Computed values

monoclinic Ba<sub>2</sub>H<sub>2</sub>BrCl<sub>3</sub> (Pm) by DFT-HSE06 (remark: doubtful: it includes the strain energy of another functional's geometry) → enthalpy of mixing ΔH<sub>mix</sub> from the P2/m end members BaHBr<sub>2</sub> and BaHCl<sub>2</sub> 7.464 meV per atom